Relaxed structures from a DFT study of gaseous Y(NMe2)3; name: tris(dimethylamido)yttrium

They can include metastable forms and fragments. An ion may have rearranged or come apart. Learned potentials proposed many of the starting structures.

The neutral form of Y(NMe2)3 (6 C, 18 H, 3 N and 1 Y atoms, singlet), relaxed in ωB97X-D3(BJ):
28
pbc="F F F"
Y 0.009 -0.128 -0.062
C -3.219 -0.425 0.915
N -2.145 -0.173 -0.016
C -2.656 0.198 -1.322
H -3.875 0.461 1.049
H -3.875 -1.259 0.588
H -2.822 -0.688 1.91
H -3.287 -0.595 -1.777
H -1.826 0.382 -2.035
H -3.266 1.125 -1.303
C 0.248 -1.476 2.57
N 1.127 -0.749 1.672
C 2.458 -0.636 2.221
H 0.133 -0.984 3.558
H -0.771 -1.563 2.14
H 0.594 -2.513 2.763
H 3.116 -0.07 1.54
H 2.931 -1.627 2.392
H 2.466 -0.108 3.197
C 0.714 1.682 -2.835
N 1.022 0.869 -1.682
C 2.453 0.681 -1.537
H -0.373 1.836 -2.928
H 1.067 1.222 -3.782
H 1.183 2.687 -2.777
H 2.681 0.047 -0.655
H 2.91 0.173 -2.412
H 3.004 1.634 -1.392

The cation of Y(NMe2)3 (6 C, 18 H, 3 N and 1 Y atoms, charge +1, doublet), relaxed in ωB97X-D3(BJ):
28
pbc="F F F"
Y 0.053 0.994 -0.512
C -2.798 0.625 -0.91
N -1.886 0.789 0.21
C -2.556 0.76 1.498
H -3.314 -0.354 -0.907
H -3.573 1.414 -0.95
H -2.25 0.685 -1.88
H -3.077 -0.201 1.664
H -3.307 1.566 1.586
H -1.824 0.889 2.31
C -0.311 -1.823 -2.5
N 0.377 -1.216 -1.391
C 1.175 -2.133 -0.614
H -0.751 -1.065 -3.163
H -1.129 -2.459 -2.109
H 0.361 -2.48 -3.079
H 0.585 -3.026 -0.34
H 2.029 -2.484 -1.225
H 1.557 -1.644 0.293
C 2.84 1.067 0.276
N 1.545 1.199 0.923
C 1.643 1.411 2.356
H 3.419 0.196 0.641
H 2.721 0.916 -0.824
H 3.474 1.965 0.396
H 2.154 0.57 2.86
H 0.638 1.505 2.796
H 2.204 2.333 2.596

The anion of Y(NMe2)3 (6 C, 18 H, 3 N and 1 Y atoms, charge -1, doublet), relaxed in ωB97X-D3(BJ):
28
pbc="F F F"
Y 0.093 -0.983 -0.483
C -2.777 -0.024 0.85
N -1.996 -0.356 -0.31
C -2.72 -0.125 -1.532
H -3.105 1.043 0.858
H -3.707 -0.634 0.935
H -2.191 -0.189 1.771
H -3.646 -0.74 -1.617
H -2.097 -0.378 -2.413
H -3.035 0.939 -1.658
C 0.298 -1.834 2.518
N 0.931 -0.99 1.539
C 1.981 -0.193 2.113
H -0.164 -1.259 3.356
H -0.513 -2.431 2.057
H 0.998 -2.565 2.986
H 2.432 0.461 1.347
H 2.803 -0.808 2.55
H 1.619 0.469 2.936
C 0.642 1.799 -2.182
N 1.138 0.581 -1.602
C 2.568 0.47 -1.721
H -0.454 1.865 -2.064
H 0.863 1.883 -3.272
H 1.077 2.71 -1.707
H 2.929 -0.471 -1.261
H 2.922 0.459 -2.778
H 3.112 1.304 -1.215
